{"compound": "SiO₂ (silica)", "system": "oxygen recoil atom, α-quartz prototype, PKA CN = 2 (Si), N = 180 atoms, T = 0 K, v0 along [-0.02 0.02 0.01 -1], 43° to a PKA→neighbor bond, impact parameter b = 1.1 Å for Si 1.2 Å downrange", "method": "r2SCAN molecular dynamics", "maximum displacement of the primary knock-on atom after a recoil of 11.9 eV [angstrom]": 1.75, "maximum displacement of the primary knock-on atom after a recoil of 14.3 eV [angstrom]": 2.00, "maximum displacement of the primary knock-on atom after a recoil of 17.2 eV [angstrom]": 2.39, "maximum displacement of the primary knock-on atom after a recoil of 20.6 eV [angstrom]": 3.17, "maximum displacement of the primary knock-on atom after a recoil of 22.6 eV [angstrom]": 4.10, "maximum displacement of the primary knock-on atom after a recoil of 24.8 eV [angstrom]": 5.02}
{"compound": "Si3N4", "system": "recoiling N atom, β-Si3N4 structure, off the threefold axes, bonded to 3 Si, 182-atom cell at 0 K, kicked about 3° off [0001], 34° from pointing at a bonded neighbour, on a line that passes 0.1 Å from the N atom 2.9 Å ahead", "method": "r2SCAN molecular dynamics", "maximum displacement of the primary knock-on atom after a recoil of 27.1 eV [angstrom]": 2.48, "maximum displacement of the primary knock-on atom after a recoil of 29.7 eV [angstrom]": 2.44}
{"compound": "SiC (silicon carbide)", "space_group": "F-43m", "system": "carbon recoil atom, PKA coordinated by 4 Si, 184-atom supercell, 0 K, recoil direction [0.32 -0.48 1], 26° from the direction to a bonded neighbor, impact parameter 0.8 Å with the Si atom 1.7 Å ahead", "method": "r2SCAN molecular dynamics", "maximum displacement of the primary knock-on atom after a recoil of 39.1 eV [angstrom]": 4.82, "maximum displacement of the primary knock-on atom after a recoil of 42.8 eV [angstrom]": 5.67}
{"compound": "HfO₂ (hafnium oxide)", "system": "hafnium recoil atom, monoclinic baddeleyite structure, axes a < b < c, β = 99°, bonded to 7 O, 192-atom cell at 0 K, kicked along [1 0.27 -0.19], 39° from pointing at a bonded neighbour, on a line that passes 0.9 Å from the O atom 4.3 Å ahead", "method": "r2SCAN molecular dynamics", "maximum displacement of the primary knock-on atom after a recoil of 9.95 eV [angstrom]": 1.33, "maximum displacement of the primary knock-on atom after a recoil of 14.3 eV [angstrom]": 2.32, "maximum displacement of the primary knock-on atom after a recoil of 17.2 eV [angstrom]": 2.56, "maximum displacement of the primary knock-on atom after a recoil of 20.6 eV [angstrom]": 2.71, "maximum displacement of the primary knock-on atom after a recoil of 24.8 eV [angstrom]": 2.87, "maximum displacement of the primary knock-on atom after a recoil of 29.7 eV [angstrom]": 3.02}
{"compound": "Al2O3", "system": "recoiling Al atom, corundum structure, bonded to 6 O, 190-atom cell at 0 K, kicked along [1 -0.81 -0.19 -0.49], 39° from pointing at a bonded neighbour, on a line that passes 0.7 Å from the Al atom 3.1 Å ahead", "method": "r2SCAN molecular dynamics", "maximum displacement of the primary knock-on atom after a recoil of 11.9 eV [angstrom]": 1.58, "maximum displacement of the primary knock-on atom after a recoil of 14.3 eV [angstrom]": 1.71, "maximum displacement of the primary knock-on atom after a recoil of 17.2 eV [angstrom]": 1.83, "maximum displacement of the primary knock-on atom after a recoil of 20.6 eV [angstrom]": 1.96, "maximum displacement of the primary knock-on atom after a recoil of 24.8 eV [angstrom]": 2.09, "maximum displacement of the primary knock-on atom after a recoil of 29.7 eV [angstrom]": 2.21}
{"compound": "ordered Si₀.₅Ge₀.₅", "space_group": "F-43m", "system": "silicon recoil atom, PKA bonded to 4 Ge, 144-atom supercell, T = 0 K, recoil about 3° off [100] and 53° from the direction to a bonded neighbor, impact parameter 1.8 Å with the Ge atom 4.2 Å ahead", "method": "r2SCAN molecular dynamics", "maximum displacement of the primary knock-on atom after a recoil of 20.6 eV [angstrom]": 6.80}
{"compound": "Ge (germanium)", "space_group": "Fd-3m", "system": "germanium recoil atom, PKA coordinated by 4 Ge, 144-atom supercell, 0 K, recoil direction [-1 -0.52 -0.09], 43° from the direction to a bonded neighbor, impact parameter 1.2 Å with the Ge atom 3.8 Å ahead", "method": "r2SCAN molecular dynamics", "maximum displacement of the primary knock-on atom after a recoil of 6.91 eV [angstrom]": 1.99, "maximum displacement of the primary knock-on atom after a recoil of 8.29 eV [angstrom]": 2.36, "maximum displacement of the primary knock-on atom after a recoil of 9.95 eV [angstrom]": 2.69, "maximum displacement of the primary knock-on atom after a recoil of 11.9 eV [angstrom]": 2.96, "maximum displacement of the primary knock-on atom after a recoil of 14.3 eV [angstrom]": 3.20, "maximum displacement of the primary knock-on atom after a recoil of 15.7 eV [angstrom]": 3.31}
{"compound": "Si (silicon)", "space_group": "Fd-3m", "system": "silicon recoil atom, PKA coordinated by 4 Si, 144-atom supercell, 0 K, recoil direction [0.03 -1 0.37], 43° from the direction to a bonded neighbor, impact parameter 1.2 Å with the Si atom 4.3 Å ahead", "method": "r2SCAN molecular dynamics", "maximum displacement of the primary knock-on atom after a recoil of 6.91 eV [angstrom]": 1.61, "maximum displacement of the primary knock-on atom after a recoil of 8.29 eV [angstrom]": 2.02, "maximum displacement of the primary knock-on atom after a recoil of 9.95 eV [angstrom]": 2.38, "maximum displacement of the primary knock-on atom after a recoil of 11.9 eV [angstrom]": 2.61, "maximum displacement of the primary knock-on atom after a recoil of 14.3 eV [angstrom]": 2.79, "maximum displacement of the primary knock-on atom after a recoil of 15.7 eV [angstrom]": 4.65}
{"compound": "AlN (aluminum nitride)", "space_group": "P6₃mc", "system": "nitrogen recoil atom, WZ, PKA coordinated by 4 Al, 192 atoms, 0 K, [0.19 0.81 -1 0.17] recoil, 14° to a PKA→bonded neighbor vector, impact parameter b = 0.4 Å for Al 1.8 Å downrange", "method": "r2SCAN molecular dynamics", "maximum displacement of the primary knock-on atom after a recoil of 35.7 eV [angstrom]": 2.31, "maximum displacement of the primary knock-on atom after a recoil of 42.8 eV [angstrom]": 2.64, "maximum displacement of the primary knock-on atom after a recoil of 51.4 eV [angstrom]": 2.45, "maximum displacement of the primary knock-on atom after a recoil of 56.3 eV [angstrom]": 2.67, "maximum displacement of the primary knock-on atom after a recoil of 61.6 eV [angstrom]": 4.17}